Computed values

Mo(OH)* → MoO* + H* on the Si-terminated (101̄1) surface of hexagonal MoSi₂ / rev-vdW-DF2 (remark: this method puts whole depositions too far uphill) / reaction energy (each species adsorbed separately): -0.40 eV
conversion of surface-bound cyclo[C(CHCH)CHCHCHCH] to cyclo[C(CHC)CHCHCHCH] by O adatoms, with OH* as co-product, on Ir(111) / RPBE//rev-vdW-DF2 (remark: not checked against measurements) / reaction energy (each species adsorbed separately): 0.29 eV
bare Ru(0001), reaction SiMe3(NHSiMe3) → SiMe3* + NHSiMe3* (SiMe3(NHSiMe3) = hexamethyldisilazane), 1.01 nm² cell / optB88-vdW//r²SCAN+rVV10 (remark: not checked against measurements) / reaction energy (from the separated reactants to the adsorbed products): -1.53 eV
the reaction Co(PF3)* → Co* + PF3* on Co(0001) / RPBE//rev-vdW-DF2 (remark: this method puts whole depositions too far uphill; a bond is so stretched that an adsorbate may be little more than its pieces; a ligand is bound by another atom than usual) / reaction energy (each species adsorbed separately): -0.20 eV
clean (110) surface of tungsten, reaction Hf(NO3)4 → HfN4O12* (with its ring open) at a full inhibitor layer of bis(dimethylamino)dimethylsilane (bound by SiMe2(NMe2)2 → SiC4H12N* + C2H6N*; 1.3 per nm²), 1.48 nm² cell / rev-vdW-DF2//r²SCAN+rVV10 (remark: not checked against measurements; a product has no bond to the surface, and might desorb; other bonds change too) / reaction energy (from the separated reactants to the adsorbed products): -9.56 eV
the reaction CH3CCH2* → CH3CCH* + H* on Mo(110) / r²SCAN+rVV10//rev-vdW-DF2 (remark: not checked against measurements) / reaction energy (each species adsorbed separately): -1.29 eV
the reaction CH3I* → CH3* + I* on Si-terminated NiSi2(111) / RPBE//rev-vdW-DF2 (remark: not checked against measurements) / reaction energy (each species adsorbed separately): -1.79 eV
reaction RuCl₄* + Al* → RuCl₃* + AlCl* on Al-terminated RuAl(100) / r²SCAN+rVV10//rev-vdW-DF2 (remark: this method puts whole depositions too far uphill; a bond is so stretched that an adsorbate may be little more than its pieces) / reaction energy (each species adsorbed separately): 0.09 eV
hydrogenated amorphous silicon carbide (SiC:H) with 42% H (modelled as Si40C44H60), reaction Si-C + H2 → Si-H + H-C of one molecule with one Si-C bond, at one 1.94 Å bond picked for a low transition state, with the attacked Si bonded to 3 C and 1 Si, and the leaving C to 1 H and 3 Si at angles of 105°, 111° and 112° to the bond / r²SCAN on r²SCAN+rVV10 geometries (remark: the same calculation in r2SCAN+rVV10 missed its lab check on reaction energies; the glass is a bond-switching model) / reaction energy (from the free gas and the empty glass, negative if favourable): -0.09 eV
reaction Pt(CH3C(O)CHC(CH2)O)(acac)* → Pt(acac)* + CH3C(O)CHC(CH2)O* on Si-terminated PtSi(011) (axes b < a < c), acac: acetylacetonate / optB88-vdW//rev-vdW-DF2 (remark: this method puts whole depositions too far uphill) / reaction energy (each species adsorbed separately): -1.12 eV
the reaction CH* → C* + H* on Hf/N-terminated HfN(100) / optB88-vdW//rev-vdW-DF2 (remark: not checked against measurements; the program warned about an electronic state) / reaction energy (each species adsorbed separately): 0.05 eV
CH₂CHCH + O → CH₂CHC + OH reaction with all species adsorbed on Rh(111) / RPBE//rev-vdW-DF2 (remark: not checked against measurements) / reaction energy (each species adsorbed separately): 0.13 eV